crystal & symmetry & case & functional & remark & E$_f$ [eV] \\
\hline
Al$_3$Ga$_2$N$_2$P$_3$ & P1, No. 1 & V$_{\mathrm{Ga}}^{×}$ center (next to 3 N and 1 P), 30-site supercell, all Δμ = 0 relative to the elemental phases & r2SCAN+rVV10 & - & 4.54 \\
Cu$_3$O$_4$Y & Pm-3n, No. 223 & O$_{\mathrm{i}}^{×}$ center, 32-site supercell, all Δμ = 0 relative to the elemental phases & SevenNet-0 (machine-learned potential) & - & 1.49 \\
BaLaNO & Pmc2$_1$, No. 26 & V$_{\mathrm{N}}^{×}$ center, 32-site supercell, all Δμ = 0 relative to the elemental phases & vdW-DF-C09 & doubtful: it includes the strain energy of another functional's geometry & 3.36 \\
OSbYZn & P4/nmm, No. 129 & V$_{\mathrm{Sb}}^{×}$ center, 32-site supercell, all Δμ = 0 relative to the elemental phases & HSE06 & doubtful: it includes the strain energy of another functional's geometry & 1.45 \\
SrCa8Sb6 & R-3 & neutral Sb vacancy, 30-atom cell, from the pure elements & r2SCAN & - & 4.09 \\
AlCoCu & P2$_1$/m, No. 11 & Cu$_{\mathrm{Co}}^{×}$ center, 24-site supercell, all Δμ = 0 relative to the elemental phases & rMS-RPBEl & doubtful: it includes the strain energy of another functional's geometry & 0.12 \\
PtSe$_4$Sn & P-3m1, No. 164 & V$_{\mathrm{Pt}}^{×}$ center, 48-site supercell, all Δμ = 0 relative to the elemental phases & LDA & doubtful: it includes the strain energy of another functional's geometry & 3.24 \\
ordered YSe$_{0.75}$S$_{0.25}$ & Pm-3m, No. 221 & V$_{\mathrm{S}}^{×}$ center, 32-site supercell, all Δμ = 0 relative to the elemental phases & MS1 & doubtful: it includes the strain energy of another functional's geometry & 4.02 \\